DFT results

We ran revPBE on Ti₂TaVSi₈ (space group C222, no. 21) (remark: doubtful: it includes the strain energy of another functional's geometry) and found that its ΔH_mix relative to TiVSi₄ (F222) and TiTaSi₄ (F222) is 1.756 meV per atom.